Simulation summary

lithium strontium zinc germanide Li₂SrZn₂Ge₂ [#166], (0001)-oriented surface / r2SCAN / work function Φ 2.75 eV
Li-Ru-In compound LiRuIn₂ [#225], (100)-oriented surface / r²SCAN+rVV10 / work function Φ 3.55 eV